[r²SCAN] Zn5TeSe4 (space group I-4m2): one-dimensional r.m.s. amplitude of vibration of zinc atoms at 0 K = 0.049 Å, one-dimensional r.m.s. amplitude of vibration of tellurium atoms at 0 K = 0.038 Å, one-dimensional r.m.s. amplitude of vibration of selenium atoms at 0 K = 0.042 Å
[r²SCAN] SnCu3 (space group Cmcm): one-dimensional r.m.s. amplitude of vibration of copper atoms at 0 K = 0.048 Å, one-dimensional r.m.s. amplitude of vibration of tin atoms at 0 K = 0.037 Å